Compound  Space group  Case  Functional  Remark  Sr 3d core-electron binding energy shift (ΔCEBE) relative to the pristine lattice [eV]
tetragonal STO  I4/mcm, #140  Zr_Ti center, charge 0, atom: Sr with 12 O at 2.63 to 2.92 Å, 3.4 Å from the defect  HSE06 ΔSCF on r²SCAN geometries  such values missed their lab check, which had only other elements  0.07